First-principles data

ordered Cd0.5Zn0.5O (space group P4/nmm), lattice parameters set to SnZnO2 values by rev-vdW-DF2 => average nearest-neighbor distance ⟨dNN⟩ 2.083 angstrom, mean distance d_avg of the 4 nearest atoms from the Cd site 2.171 angstrom